Calculated properties

ZrGaBiO5 (space group C2/c, No. 15) was studied in r2SCAN with spin–orbit coupling, where its valence-band spin splitting equals 0.00 meV, its k-linear spin-splitting coefficient of the valence band equals 0.00 eV Å, its conduction band spin-splitting energy equals 0.00 meV and its spin-splitting parameter α of the conduction band equals 0.00 eV Å.

TiAlYO5 (space group Pbam, No. 55) was studied in r2SCAN with spin–orbit coupling, where its valence-band spin splitting equals 0.00 meV, its k-linear spin-splitting coefficient of the valence band equals 0.00 eV Å, its conduction band spin-splitting energy equals 0.00 meV and its spin-splitting parameter α of the conduction band equals 0.00 eV Å.

AuCl3 (space group P21/c, No. 14) was studied in r2SCAN with spin–orbit coupling, where its valence-band spin splitting equals 0.00 meV, its k-linear spin-splitting coefficient of the valence band equals 0.00 eV Å, its conduction band spin-splitting energy equals 0.00 meV and its spin-splitting parameter α of the conduction band equals 0.00 eV Å.

Zr2ON2 (space group P1) was studied in r2SCAN with spin–orbit coupling, where its valence-band spin splitting equals 7 meV and its conduction band spin-splitting energy equals 0.00 meV.

ScHSe (space group P-6m2, No. 187) was studied in r2SCAN with spin–orbit coupling, where its valence-band spin splitting equals 0.00 meV and its conduction band spin-splitting energy equals 0.00 meV.

Cs2CeP2O8 (space group P-3m1, No. 164) was studied in r2SCAN with spin–orbit coupling, where its valence-band spin splitting equals 0.00 meV, its k-linear spin-splitting coefficient of the valence band equals 0.00 eV Å, its conduction band spin-splitting energy equals 0.00 meV and its spin-splitting parameter α of the conduction band equals 0.00 eV Å.

BaLaO2I (space group P21/m) was studied in r2SCAN with spin–orbit coupling, where its valence-band spin splitting equals 0.00 meV, its k-linear spin-splitting coefficient of the valence band equals 0.00 eV Å, its conduction band spin-splitting energy equals 0.00 meV and its spin-splitting parameter α of the conduction band equals 0.00 eV Å.

AgYTe2O8 (space group I-4, No. 82) was studied in r2SCAN with spin–orbit coupling, where its valence-band spin splitting equals 69 meV and its conduction band spin-splitting energy equals 0.00 meV.

AlGaBaS4 (space group P4/nbm, No. 125) was studied in r2SCAN with spin–orbit coupling, where its valence-band spin splitting equals 0.00 meV, its k-linear spin-splitting coefficient of the valence band equals 0.00 eV Å, its conduction band spin-splitting energy equals 0.00 meV and its spin-splitting parameter α of the conduction band equals 0.00 eV Å.

Bi3TlLi2S6 (space group C2/m, No. 12) was studied in r2SCAN with spin–orbit coupling, where its valence-band spin splitting equals 0.00 meV, its k-linear spin-splitting coefficient of the valence band equals 0.00 eV Å, its conduction band spin-splitting energy equals 0.00 meV and its spin-splitting parameter α of the conduction band equals 0.00 eV Å.

Sr3Ca2Bi4 (space group P21/c) was studied in r2SCAN with spin–orbit coupling, where its valence-band spin splitting equals 0.00 meV, its k-linear spin-splitting coefficient of the valence band equals 0.00 eV Å, its conduction band spin-splitting energy equals 0.00 meV and its spin-splitting parameter α of the conduction band equals 0.00 eV Å.

Within r2SCAN with spin–orbit coupling, AgSrSbTe3 (space group P21/m, No. 11) is found to have a valence-band spin splitting of 0.00 meV, a k-linear spin-splitting coefficient of the valence band of 0.00 eV Å, a conduction band spin-splitting energy of 0.00 meV and a spin-splitting parameter α of the conduction band of 0.00 eV Å.

Within r2SCAN with spin–orbit coupling, Ca2BiNbO6 (space group Cmc21) is found to have a valence-band spin splitting of 0.00 meV and a conduction band spin-splitting energy of 69 meV.

Within r2SCAN with spin–orbit coupling, Ba2P2O7 (space group Pnma, No. 62) is found to have a valence-band spin splitting of 0.00 meV, a k-linear spin-splitting coefficient of the valence band of 0.00 eV Å, a conduction band spin-splitting energy of 0.00 meV and a spin-splitting parameter α of the conduction band of 0.00 eV Å.

Within r2SCAN with spin–orbit coupling, SrCs2P2O6 (space group R-3m, No. 166) is found to have a valence-band spin splitting of 0.00 meV, a k-linear spin-splitting coefficient of the valence band of 0.00 eV Å, a conduction band spin-splitting energy of 0.00 meV and a spin-splitting parameter α of the conduction band of 0.00 eV Å.

GaRaH5 (space group P21, No. 4) was studied in r2SCAN with spin–orbit coupling, where its valence-band spin splitting equals 1 meV and its conduction band spin-splitting energy equals 21 meV.